DFT results

methylated amorphous SiO2 (a model of SiOCH), with 2.8 Si-CH3 and 1.4 OH per nm², reaction OH* + PhCOOH → C7H5O2* + H2O (PhCOOH = benzoic acid), 1.45 nm² cell, gas at 10 Pa by transition-state theory on r2SCAN+rVV10 (remark: not checked against measurements; one patch of a glass that a learned potential made; the slab may have a lower form) → Arrhenius activation energy of desorption of the gaseous product (250 °C) 0.37 eV, log10 of the prefactor of desorption of the gaseous product in s⁻¹ (250 °C) 14.5, log10 of the rate constant of desorption of the gaseous product in s⁻¹ (250 °C) 11.0